Computed values

- hydroxylated bixbyite In2O3 (111) surface, bridging OH density 3.4 nm⁻², following replacement of 0.6 OH nm⁻² by F, cell area 1.78 nm²: r2SCAN+rVV10 (remark: from a provisional projection) mean ICOHP per F-In bond, added F with 2 In neighbors -2.84 eV, mean fluorine–indium bond order (ICOBI) for added fluorine bound to 2 In 0.30